| crystal | space group | system | method | remark | result |
|---|---|---|---|---|---|
| m-HfO2 | - | Nb–Si complex (NbHf–SiHf), net magnetization 1 μB (q = 0), 2 μB (q = -1), metastable geometry for q = 0 | r²SCAN | such barriers missed their lab check, and real ones can be far lower | Marcus barrier for electron capture in charge state 0 0.01 eV |
| 4H-SiC | P63mc | C on Si's site next to a vacancy of Si, on the hexagonal site of Si and the quasi-cubic site of Si, net spin 0 μB at charge 0 and 1 μB at charge -1, in a metastable form at charge -1 | HISS | the spin is unsure; may be a broken-symmetry spin state; other motions may carry the capture; such barriers missed their lab check, and real ones can be far lower | Marcus barrier for electron capture in charge state 0 0.91 eV |
| c-Si | - | Sn–N complex (Sn_{Si}–N_{i}), overall spin moment 0 μB when the defect charge is +1, 1 μB when it is 0 | r²SCAN | such barriers missed their lab check, and real ones can be far lower | Marcus barrier for electron capture in charge state +1 0.28 eV; classical h⁺ capture barrier (CCD curve crossing, q_initial = 0) 0.23 eV; Marcus hole-capture barrier, q = 0 0.20 eV |